First-principles data

We ran HSE on CoCu<sub>3</sub>Al [I4mm] and found that its net magnetic moment μ is 0.4 Bohr magnetons per atom.
We ran HSE on a neutral vacancy on the sulfur sublattice (site 2 of 4) in MgZn<sub>3</sub>S<sub>2</sub>Se<sub>2</sub> [P3m1] (64-atom supercell) and found that its calculated widest gap in the density of states around E<sub>F</sub> is 2.015 eV and its calculated gap between the highest occupied and lowest unoccupied levels is 2.015 eV.
When the (100) surface of SrCuZn3 [Cmcm] (12.0 Å film) is calculated with HSEsol (remark: doubtful: it includes the strain energy of another functional's geometry), the E<sub>surf</sub> is 0.9 J m-2.
We ran SOGGA on the (0 0 1) surface of CaTiF<sub>6</sub> [Fm-3m] (t<sub>film</sub> = 16.5 Å) and found that its E<sub>vac</sub> − E<sub>VBM</sub> is 9.2 eV.
We ran r2SCAN+rVV10+SOC on a neutral vacancy on the germanium sublattice (next to 1 Ge, 1 Rh and 7 Y) in Y<sub>3</sub>RhGe<sub>3</sub> [P-1] (28-atom supercell) and found that its mean density of states in a window of roughly ±0.4 eV centred on E<sub>F</sub> is 0.591 states/eV per atom.
When the (11-20) surface of BaTlAs [P3m1] (t<sub>film</sub> = 11.5 Å) is calculated with optB88-vdW, the conduction band minimum below the vacuum level is 3.1 eV.
When a free-standing 2D crystal of TiF [R-3m] (layer count 2) is calculated with HSE06+D3(BJ), the calculated energy band gap is 0.0 eV.
We ran r²SCAN on Ru<sub>5</sub>Co<sub>3</sub> [P3m1] (remark: doubtful) and found that its frequency of the lowest Γ-point optical mode (negative values denote imaginary frequencies) is 61.72 cm⁻¹.
We ran SevenNet-l3i5 (machine-learned potential) on Sc<sub>2</sub>Pt<sub>3</sub>Sn [P-3m1] and found that its VRH shear modulus G is 18.18 GPa, its E<sub>VRH</sub> is 52.24 GPa, its elastic stiffness c11 is 192.8 GPa, its elastic stiffness c12 is 126.6 GPa, its elastic stiffness c13 is 104.4 GPa and its elastic stiffness c33 is 188.4 GPa.
We ran HSE on the (0 1 0) surface of Mo<sub>2</sub>Si<sub>3</sub>C<sub>5</sub> [Imm2] (t<sub>film</sub> = 22.9 Å) (remark: doubtful: it includes the strain energy of another functional's geometry) and found that its E<sub>surf</sub> is 1.7 J m-2.
We ran GGA-PBEsol on the (0 1 0) surface of Cd<sub>3</sub>S<sub>2</sub>Se [Cc] (t<sub>film</sub> = 7.3 Å) and found that its E<sub>vac</sub> − E<sub>VBM</sub> is 5.8 eV.
When the (110) surface of In2S3 [Imm2] (11.2 Å film) is calculated with MGGAC, the conduction band minimum below the vacuum level is 4.5 eV.
When a neutral hafnium self-interstitial in SrHf<sub>2</sub>N<sub>3</sub> [Immm] (30-site supercell, all Δμ = 0 relative to the elemental phases) is calculated with r2SCAN+SOC (remark: doubtful: it includes the strain energy of another functional's geometry), the E<sub>form</sub> is 6.0 eV.
When substitutional boron on the silicon site (site 6 of 6) in Si<sub>2</sub>CGe [Pmm2] (1 of 24 replaced) is calculated with PET-OMat-S (machine-learned potential), the energy of substitution is -0.7 eV.
We ran LDA on the (1 0 0) surface of YRhBi<sub>2</sub> [P4/nmm] (t<sub>film</sub> = 11.3 Å) and found that its work function φ is 4.2 eV.
We ran vdW-DF-cx on Au<sub>8</sub>Al<sub>3</sub> [R-3c] and found that its mean density of states in a window of roughly ±0.4 eV centred on E<sub>F</sub> is 0.197 states/eV per atom.